low-density a-InGaZnO4 (ρ = 4.75 g/cm³), Ga atom (bonded to 4 O; 3.97 Å from the defect) at an O vacancy (charge 0; the missing O was bonded to 2 Ga and 1 Zn; nearest metals Ga at 2.1 Å, Ga at 2.4 Å, Zn at 2.6 Å, In at 3.6 Å and In at 3.6 Å) | r2SCAN (remark: such values missed their lab check; a learned potential made the glass) | ⁷¹Ga quadrupole coupling C_Q (eQV_zz/h) 26.0 MHz | EFG asymmetry parameter η 0.70